Simulation summary

rutile VO2 [P42/mnm] by SCAN => volumetric mass density 4.75 g/cm^3, D(E$_{F}$) 0.42 per eV per atom; vs experiment: density 4.65 g/cm³ (tetragonal, theoretical density)
BiVWO$_{6}$ [#33] by r²SCAN+U => volumetric mass density 8.10 g/cm^3, formation energy with respect to competing phases 16 meV/atom
Li$_{7}$Pb$_{2}$ [#164] by r²SCAN => volumetric mass density 4.63 g/cm^3, formation energy with respect to competing phases -7 meV/atom, cohesive energy 2.23 eV per atom, D(E$_{F}$) 0.22 per eV per atom; vs experiment: Li7Pb2 (hexagonal, P321): density 4.53 g/cm³ (helium displacement densitometer)
Re$_{2}$Al [#139] by r²SCAN => volumetric mass density 15.57 g/cm^3, formation energy with respect to competing phases -67 meV/atom, cohesive energy 6.53 eV per atom, D(E$_{F}$) 0.46 per eV per atom
Ca$_{2}$BN$_{2}$ [#166] by PBEsol => volumetric mass density 1.94 g/cm^3, formation energy with respect to competing phases 85 meV/atom, D(E$_{F}$) 0.18 per eV per atom
Th4C3 [Pm-3m] by PBEsol => volumetric mass density 11.09 g/cm^3, formation energy with respect to competing phases 75 meV/atom, D(E$_{F}$) 0.72 per eV per atom
YWN3 [C2/c] by r²SCAN => volumetric mass density 6.90 g/cm^3, formation energy with respect to competing phases 14 meV/atom, cohesive energy 6.50 eV per atom
ordered Ge$_{0.5}$Si$_{0.5}$C [#26] by r²SCAN => volumetric mass density 4.67 g/cm^3, formation energy with respect to competing phases 192 meV/atom, cohesive energy 5.90 eV per atom
CuCrS$_{2}$ [#156] by r²SCAN+rVV10 => volumetric mass density 4.61 g/cm^3, cohesive energy 4.26 eV per atom
BeGa$_{2}$GeN$_{4}$ [#82] by r²SCAN+rVV10 => volumetric mass density 5.64 g/cm^3, formation energy with respect to competing phases 18 meV/atom, cohesive energy 4.90 eV per atom
PtSbTe$_{3}$ [#166] by r²SCAN+D4 => volumetric mass density 8.46 g/cm^3, D(E$_{F}$) 0.646 per eV per atom
MgPd$_{3}$B [#62] by r²SCAN => volumetric mass density 8.40 g/cm^3, formation energy with respect to competing phases 59 meV/atom, cohesive energy 4.52 eV per atom, D(E$_{F}$) 0.19 per eV per atom
CsYMnS3 [Cmcm] by r²SCAN+rVV10 => volumetric mass density 3.79 g/cm^3, formation energy with respect to competing phases -2 meV/atom, cohesive energy 4.80 eV per atom
Al$_{8}$Ti$_{3}$N$_{12}$ [#157] by PBEsol => volumetric mass density 3.57 g/cm^3, formation energy with respect to competing phases 155 meV/atom
Be$_{2}$SiC$_{2}$ [#115] by r²SCAN => volumetric mass density 2.87 g/cm^3, cohesive energy 5.55 eV per atom
Si$_{3}$C$_{2}$S$_{2}$ [#115] by r²SCAN+rVV10 => volumetric mass density 2.82 g/cm^3, formation energy with respect to competing phases 88 meV/atom, cohesive energy 5.57 eV per atom
Y2Pd5Ga3 [Cmc21] by r²SCAN => volumetric mass density 8.77 g/cm^3, formation energy with respect to competing phases 37 meV/atom, cohesive energy 4.57 eV per atom, D(E$_{F}$) 0.40 per eV per atom
Ba$_{2}$BiAlSe$_{5}$ [#62] by r²SCAN => volumetric mass density 5.40 g/cm^3, formation energy with respect to competing phases -22 meV/atom, cohesive energy 4.06 eV per atom
Ag$_{2}$MnO$_{3}$ [#12] by r²SCAN => volumetric mass density 7.07 g/cm^3, formation energy with respect to competing phases 41 meV/atom, cohesive energy 3.98 eV per atom
Ni$_{17}$BeGe$_{6}$ [#129] by r²SCAN => volumetric mass density 9.12 g/cm^3, formation energy with respect to competing phases 19 meV/atom, cohesive energy 4.65 eV per atom, D(E$_{F}$) 0.32 per eV per atom
CsPt2SnGe [I4mm] by PBEsol => volumetric mass density 9.19 g/cm^3, formation energy with respect to competing phases 41 meV/atom, D(E$_{F}$) 0.34 per eV per atom
Ba2HfTaO6 [Fm-3m] by r²SCAN+rVV10 => volumetric mass density 8.66 g/cm^3, formation energy with respect to competing phases 31 meV/atom, cohesive energy 7.11 eV per atom, D(E$_{F}$) 0.21 per eV per atom
BeSc$_{2}$S$_{4}$ [#227] by r²SCAN => volumetric mass density 2.84 g/cm^3, formation energy with respect to competing phases 76 meV/atom, cohesive energy 5.22 eV per atom
V$_{8}$O$_{8}$(CO$_{2}$)F$_{8}$ [#2] by r²SCAN+U => volumetric mass density 3.73 g/cm^3, formation energy with respect to competing phases 34 meV/atom